Simulation summary

Compound; Symmetry; Case; Theory; Result
tetragonal Au1 In5 Sc1; P4/mmm; -3% uniaxial strain parallel to [001]; DFT-PBEsol; "DOS within ~0.2 eV of E_F 0.451 states/eV per atom; strain energy E_s 4.494 meV/atom; longitudinal stress in uniaxial tension (+) or compression (−) -2.034 GPa"
monoclinic Cd1 Hg3 Mg4 S2 Se6; Cm; +1% uniaxial strain parallel to [010]; DFT (r2SCAN); effective mass of electrons 0.11 m0